Q: What does DFT-r2SCAN give for NiCoY<sub>2</sub> (Amm2, orthorhombic)?
A: The net moment is 0.00 μB/atom.

Q: What does DFT-r2SCAN give for Au<sub>3</sub>Pd<sub>12</sub>Ti (P4/mmm, tetragonal)?
A: The states at the Fermi level is 0.99 per eV per atom.

Q: What does DFT-r2SCAN give for Cu<sub>3</sub>Si (Imm2, orthorhombic)?
A: The volume is 11.7 Å³/atom.

Task: estimate the DFT-r2SCAN result for InNi<sub>9</sub>Ge<sub>2</sub> (P4/mmm, tetragonal).
Answer: mean Bader charge (Ni) -0.11 e, mean Bader charge (In) 0.55 e and mean Bader charge (Ge) 0.21 e

Task: estimate the DFT-r2SCAN result for Zr2ZnAl2 (C2/m).
Answer: permittivity at 633 nm (ε1) 0.88 and permittivity at 633 nm (ε2) 17

Q: What does r2SCAN+U+rVV10 give for MnK<sub>4</sub>Cl<sub>6</sub> (Im-3m, cubic)?
A: The distance to the next valence band of its spin is 0.07 eV.

Q: What does DFT-r2SCAN give for CoMnNb (Imma, orthorhombic)?
A: The net moment is 0.00 μB/atom.

Q: What does DFT-r2SCAN give for tetragonal NdPt₂Ge₂ (I4/mmm)?
A: The interband ε2 (3 eV) is 10 and the interband ε2 (5 eV) is 9.0.